First-principles data

Formula & Symmetry & System & Functional & net magnetic moment μ [μ_B/atom] \\
\hline
NbMnFeAl & #216 & (110) slab, film 6.2 angstroms in thickness & HISS & 1.2 \\
Ir2CoAl & P3m1 & - & DFT-r2SCAN & 0.6 \\